Computed values

- ThRu3Si2 (P6/mmm): r2SCAN meta-GGA maximum ρλ over the transport axes 30.0 ×10⁻¹⁶ Ω m²
- Sr4AuIn (C2/c, monoclinic): r2SCAN meta-GGA maximum ρλ over the transport axes 37.1 ×10⁻¹⁶ Ω m²
- Y3Cu9Zn2 (Immm): r2SCAN meta-GGA maximum ρλ over the transport axes 17.7 ×10⁻¹⁶ Ω m²
- Y4AuAsTe2 (P2/m, monoclinic): r2SCAN+rVV10 maximum ρλ over the transport axes 29.8 ×10⁻¹⁶ Ω m²
- Mg14ZrCu (P-6m2, hexagonal): r2SCAN meta-GGA maximum ρλ over the transport axes 29.5 ×10⁻¹⁶ Ω m²
- EuFe2P2 (I4/mmm, tetragonal): r2SCAN meta-GGA maximum ρλ over the transport axes 169 ×10⁻¹⁶ Ω m²
- Sc4CuAu2Ga (R-3m): r2SCAN meta-GGA maximum ρλ over the transport axes 12.9 ×10⁻¹⁶ Ω m²
- Hf5Fe4Ru (P4/mmm, tetragonal): r2SCAN meta-GGA maximum ρλ over the transport axes 48.0 ×10⁻¹⁶ Ω m²
- YCo2P2 (P4/nmm, tetragonal): r2SCAN meta-GGA maximum ρλ over the transport axes 30.7 ×10⁻¹⁶ Ω m², transport spin polarization Pt 20 %
- LaIrIn3 (Pnma, orthorhombic): r2SCAN meta-GGA maximum ρλ over the transport axes 53.3 ×10⁻¹⁶ Ω m²
- Fe3Ni4 (Immm, orthorhombic): r2SCAN meta-GGA maximum ρλ over the transport axes 12.2 ×10⁻¹⁶ Ω m², transport spin polarization Pt 60 %
- Sr2Au4In3 (Cmce, orthorhombic): r2SCAN meta-GGA maximum ρλ over the transport axes 24.2 ×10⁻¹⁶ Ω m²
- Ta6Nb5W (Immm, orthorhombic): r2SCAN meta-GGA maximum ρλ over the transport axes 6.60 ×10⁻¹⁶ Ω m²
- Ca8Cr3N8 (C2/m, monoclinic): r2SCAN meta-GGA maximum ρλ over the transport axes 140 ×10⁻¹⁶ Ω m², transport spin polarization Pt 100 %
- Sc5ZrRh6 (Cmmm, orthorhombic): r2SCAN meta-GGA maximum ρλ over the transport axes 15.3 ×10⁻¹⁶ Ω m²
- Ni8AlP2 (Immm, orthorhombic): r2SCAN meta-GGA maximum ρλ over the transport axes 19.2 ×10⁻¹⁶ Ω m²
- YMg (P4/nmm, tetragonal): r2SCAN meta-GGA maximum ρλ over the transport axes 28.1 ×10⁻¹⁶ Ω m²
- Sc5Ru6Sb (Immm, orthorhombic): r2SCAN meta-GGA maximum ρλ over the transport axes 23.4 ×10⁻¹⁶ Ω m²
- Mo2CuAl5 (P4/mmm, tetragonal): r2SCAN meta-GGA maximum ρλ over the transport axes 84.1 ×10⁻¹⁶ Ω m²
- La2Ni2Ge2C (C2/m): r2SCAN meta-GGA maximum ρλ over the transport axes 26.8 ×10⁻¹⁶ Ω m²
- Ca2IrSb2 (C2/m, monoclinic): r2SCAN+rVV10 maximum ρλ over the transport axes 55.1 ×10⁻¹⁶ Ω m²
- Co3Ni2Ir2 (C2/m): r2SCAN meta-GGA maximum ρλ over the transport axes 12.1 ×10⁻¹⁶ Ω m², transport spin polarization Pt 34 %
- ordered Hf0.5Ti0.5Ni (P2_1/m, monoclinic): r2SCAN meta-GGA maximum ρλ over the transport axes 17.5 ×10⁻¹⁶ Ω m²
- HfTaCN (R3m, rhombohedral): r2SCAN meta-GGA maximum ρλ over the transport axes 14.3 ×10⁻¹⁶ Ω m²
- TiFe4Al3 (P4/mmm, tetragonal): r2SCAN meta-GGA maximum ρλ over the transport axes 22.6 ×10⁻¹⁶ Ω m²
- V2Ni3Si (R-3m): r2SCAN meta-GGA maximum ρλ over the transport axes 34.1 ×10⁻¹⁶ Ω m²
- MnCo2 (Cmcm, orthorhombic): r2SCAN meta-GGA maximum ρλ over the transport axes 12.4 ×10⁻¹⁶ Ω m², transport spin polarization Pt 70 %
- Zr2Pd2Ga3 (C2/m, monoclinic): r2SCAN meta-GGA maximum ρλ over the transport axes 32.2 ×10⁻¹⁶ Ω m²
- Sc3TiPt12 (P4/mmm): r2SCAN meta-GGA maximum ρλ over the transport axes 16.6 ×10⁻¹⁶ Ω m²
- Ni3GaSn5 (C2/m, monoclinic): r2SCAN meta-GGA maximum ρλ over the transport axes 26.9 ×10⁻¹⁶ Ω m²
- ScZr3Rh4 (Pmmm): r2SCAN meta-GGA maximum ρλ over the transport axes 9.98 ×10⁻¹⁶ Ω m²
- TaVRh2 (P4/mmm): r2SCAN meta-GGA maximum ρλ over the transport axes 23.7 ×10⁻¹⁶ Ω m²